DFT results

| compound | symmetry | system | method | theoretical HOMO-LUMO gap [eV] |
|---|---|---|---|---|
| Li6SbAs | R-3m | neutral Li monovacancy (V_Li) (next to 1 As, 4 Li and 3 Sb), 32-atom cell | DFT (LDA) | 0.000 |
| In3As2Sb | Pm | - | PBE+D3(BJ) | 0.000 |